Computed values

compound; symmetry; system; theory; remark; result
vulcanite CuTe; Pmmn; r2SCAN structure, axes a < b < c; r²SCAN + spin-orbit coupling; "without dispersion, so weakly bound layers or chains may lie too far apart; the lattice has imaginary phonons at 295 K in one or more functionals"; "areal ballistic conductance for transport normal to the (001) plane 0.0616 ×10¹⁵ S/m²; areal ballistic conductance for transport normal to the (100) plane 0.590 ×10¹⁵ S/m²; areal ballistic conductance for transport normal to the (010) plane 0.442 ×10¹⁵ S/m²; areal ballistic conductance for transport normal to the (110) plane 0.621 ×10¹⁵ S/m²; areal ballistic conductance for transport normal to the (101) plane 0.541 ×10¹⁵ S/m²; areal ballistic conductance for transport normal to the (011) plane 0.389 ×10¹⁵ S/m²"
V–Os pair (neutral atoms, isolated); -; spin treatment: unrestricted, state: lowest found; scalar-relativistic r²SCAN; spin-contaminated, so the true ground state's may differ; number of spin-up minus spin-down electrons with the atoms 1.8 Å apart 1
clean C54 TiSi2(001) surface; -; "O atom (in OH; bonded to H, and to Si and Ti of the surface; donating an H bond to O) of reacted H2O2 (split into OH (on Ti) and OH (on Si and Ti)), adsorption density 0.64 nm⁻²"; RPBE ΔSCF on r²SCAN+rVV10 geometries; "not checked against measurements; the thin slab distorts; the surface is metastable, as it has a lower form; other products may be lower"; O 1s core-electron binding energy shift (ΔCEBE) relative to O bonded to H and O in the free H2O2 molecule, corrected by adding the adsorbate-free surface's work function -4.98 eV
CH3C(C)(CH3)NH2/Rh(111); -; -; rev-vdW-DF2; -; "net adsorbate charge (Bader partitioning of the electron density) -0.08 e; ΔΦ (after minus before adsorption) at one adsorbate per 1.01 nm² -1.27 eV; top harmonic vibrational frequency of the adsorbed species 3439 cm⁻¹"
BN (boron nitride); F-43m; substitutional Cr impurity at the B site, ground-state configuration in each charge state; DFT-r2SCAN; not checked against measurements; "relaxation volume of the defect with charge +1, electron chemical potential at the VBM 9.4 Å³; relaxation volume at charge +1, Fermi level at the bottom of the conduction band 10.0 Å³; biaxial strain coefficient of the formation energy ((001) plane, tensile strain positive) in charge state +1, Fermi energy at the valence-band maximum -363 meV/%; dE^f/dε under [110] uniaxial tension, charge state +1, EF = EV -183 meV/%"
the transition state of the gas-phase ligand exchange SiH(N(CH3)2)3 + AlH3 → SiH2(N(CH3)2)2 + AlH2(N(CH3)2); -; singlet path; ωB97X-D3(BJ); -; "Al-N distance (forming bond) 1.95 Å; Mayer bond order of the forming Al-N bond 0.61"
NiSi2 (nickel disilicide); Fm-3m; free-standing 0.62 nm thick (111) film, 6 atomic layers thick, terminated on each side by Si 0.78 Å above the next Ni plane before relaxation, ordered top-side Cl adsorption at 8×10¹⁴ atoms/cm², [10-1] transport at 300 K; RPBE on rescaled r²SCAN geometries; not checked against measurements; "ballistic conductance normalised to width 5.43 G₀/nm; area-specific ballistic conductance G_bal/A 0.666 ×10¹⁵ S/m²; ballistic conductance per unit area relative to bulk 1.12; electrical conductivity normalized to the bulk value for the same constant relaxation time 0.985"
alpha-aluminium oxide; -; interstitial Fe, charge +3, spin 1/2, about Ci symmetry, nucleus: O with 1 Fe at 1.89 Å and 4 Al at 1.90 to 2.14 Å, 1.89 Å from the atom with the most spin, mean of 2 alike; r²SCAN on HSE06 geometries; -; ∫(ρ↑ − ρ↓) dV over the atom's Voronoi cell -0.001 electrons
Ta(SH)2⁺ (isomerized) + SH + 2e⁻ channel in electron-impact ionization of gas-phase Ta(SH)3; -; -; CCSD(T)//ωB97X-D3(BJ); "not checked against measurements; a ground state's spin is unsure; the neutral has a lower form"; 0 K thermochemical threshold energy 9.95 eV
the aqueous reaction H3PO4 + SiF2(OH)(OSiF3) → SiF3(OP(O)(OH)2) + SiF2(OH)2; -; undissociated molecules at 1 mol/L in pure water, no explicit solvent; ωB97M-V/SMD//B3LYP-D4; checked against only a few measurements; "ΔG of reaction (25 °C) 13.4 kJ mol⁻¹; Eel(products) − Eel(reactants) 15.5 kJ mol⁻¹"
perovskite-phase SrTiO3; -; (110) film clamped to the lattice of LaNiO3, space group Imm2, pseudocubic axes a ≤ b, single domain at 0 K and fixed strain; r²SCAN+rVV10 with PBEsol's Born charges and ε∞; "this method missed its lab check; a very soft mode makes the permittivity uncertain normal to the film; functionals disagree over twofold along one direction; functionals disagree on whether it's polar; the cell is polar, so this may be a frozen ferroelectric's response; omits the quantum motion that keeps real SrTiO3 non-polar"; "lowest principal value of the static dielectric constant κ 97.6; second-largest principal static dielectric constant 417; largest eigenvalue of the static dielectric tensor 1400"
bare InP (110) surface; -; "reaction PH2C(CH3)3(g) → PHC(CH3)3* + H* (dissociative adsorption; PHC(CH3)3 goes to the In atom and H to the P atom) at two bonded surface atoms (bare In and bare P), computational cell spanning 1.47 nm^2"; r²SCAN+rVV10; -; "Δμz per cell at the TS relative to the surface before reaction (z along the outward normal) 0.37 e Å; Hirshfeld atomic charge q of the In reaction center at the transition state 0.22 e; Hirshfeld atomic charge q of the H reaction center at the transition state -0.02 e; change in the cell's outward dipole (with the products adsorbed, from the surface before the step) 0.13 e Å"
vapor-phase SiH2 insertion into a bond of CuCl producing Cu(SiH2Cl); -; -; ωB97X-D3(BJ); -; "Hirshfeld charge on Cu in the product 0.25 e; Hirshfeld charge on Si in the product 0.08 e"
Ga dangling bond back-bonded to three As atoms near the Al2O3/In0.5Ga0.5As(110) interface; -; distance into In0.5Ga0.5As from interface 1: 1.1 Å (upper (110) face of In0.5Ga0.5As, Al2O3 overlayer); DFT-HSE06; "one site in one model; a charge may be bound only by the small cell"; "net spin moment, q = -1 0.00 μ_B; distance from the Ga atom to its nearest bonded neighbor, As, in the -1 charge state 2.536 Å; q_IAO(Ga), charge state -1 -0.13 e"
P–Sb pair (neutral atoms, isolated); -; stationary Sb atom bombarded by P at the stated lab energy, classical treatment, repulsive wall only, lowest state found; scalar-relativistic r²SCAN; not checked against measurements; "nuclear stopping cross section at 125 eV 169 eV Å²; nuclear stopping cross section at 376 eV 301 eV Å²; nuclear stopping cross section at 1254 eV 523 eV Å²"
H_O (one H on an O site) in amorphous In-Ga-Zn oxide with In:Ga:Zn = 10:1:1; -; average over sites; DD-PBE0; "a learned potential made the glass; not checked against measurements; leaves out levels buried in the valence band, so may be too shallow; some of its traps are shallow in r2SCAN, and may ionise in a larger cell"; occupied KS defect level relative to the CBM, charge state -1 -1.14 eV
gas-phase reaction WF3 → WF2 + F; -; -; ωB97M-V//PBE0-D3(BJ); "spin-orbit coupling is treated only roughly; a ground state's spin is unsure"; reaction enthalpy at 298 K 514.7 kJ mol⁻¹
reaction AlH3(N(CH3)3)* → AlH2(N(CH3)3)* + H* on Al-terminated θ-CuAl2(001); -; -; rev-vdW-DF2; this method puts whole depositions too far uphill; ΔEr (each adsorbed species calculated separately) 0.32 eV
GaN (11-20) surface, otherwise clean; -; reaction H* + H* → H2(g) (recombinative desorption) at two bonded surface atoms (Ga-H and N-H), 1.14 nm² simulation cell; RPBE//r²SCAN+rVV10; not checked against measurements; "E_rxn to fully separated products 0.87 eV; ΔE_rxn (adsorbed products, before desorption) 0.95 eV; desorption energy of the volatile product -0.08 eV"
4H-carborundum; -; substitutional Mn impurity at the Si site, quasicubic silicon position in the 4H lattice, net charge -2, spin magnetic moment 5 μB; DFT-r2SCAN; -; "shortest Mn–C distance around Mn (×4) 2.06 Å; Mn–C bond-stretching stiffness for each of the 4 C atoms closest to Mn 7.9 eV/Å²"
amorphous Si3N4 with surface densities of 4.3 NH2 and 4.3 NH per nm²; -; "reaction [C2H3O2]* + RuCp2 → C5H5* + [C2H3O2]Ru(C5H5) (RuCp2 = bis(cyclopentadienyl)ruthenium) at a full inhibitor layer of acetic acid (bound by AcOH + NH2* → C2H3O2* + NH3; 4.3 per nm²), cell footprint 1.16 nm², gas pressure set to 10 Pa"; transition-state theory on optB88-vdW//r²SCAN+rVV10; "not checked against measurements; from a constrained structure, not a true saddle; its edge-sharing tetrahedra may be unusually reactive; one patch of a glass that a learned potential made; the final products' energy is unknown; the slab has a lower form; with estimated vibrations"; "log₁₀ of the net reaction rate per surface site (s⁻¹) at 150 °C, side reactions ignored -46.6; log₁₀ of the net reaction rate per surface site (s⁻¹) at 250 °C, side reactions ignored -37.8; log₁₀ of the net reaction rate per surface site (s⁻¹) at 350 °C, side reactions ignored -31.8"
HCl/anatase-TiO2(001), clean surface; -; molecularly adsorbed at 0.78 per nm²; r²SCAN+rVV10; "the real surface's reconstruction is left out; at best metastable, as a reacted form is lower in r2SCAN+rVV10; a bond of the surface opens"; "substrate deformation energy E_def,sub 0.31 eV; molecular deformation energy on adsorption 0.00 eV; interaction energy of the strained adsorbate and surface in the distortion/interaction analysis -0.74 eV; nonlocal dispersion contribution to the adsorption energy -0.09 eV; change in zero-point energy upon adsorption 0.07 eV; top harmonic vibrational wavenumber of the adsorbate 2850 cm⁻¹"
HfAl; Cmcm; Al on Hf's site paired with one Hf vacancy; RPBE; "the same calculation in r2SCAN missed its lab check on diffusion in compounds; its lowest form is Al vacancy plus 2 × Al on Hf's site; a lower path may exist"; "activation energy for migration along [001] 1.67 eV; defect formation energy plus migration barrier along the c axis, stoichiometric crystal at 300 °C 5.28 eV; migration energy along c, referenced to the lowest-energy metastable state on the migration path 1.59 eV"
atomic F adsorbed on Si(100)-(2×1), with one H on each dimer atom; -; coverage 0.85 per nm²; r²SCAN+rVV10; a bond of the surface opens; shortest F-Si bond length between adsorbate and surface 1.62 Å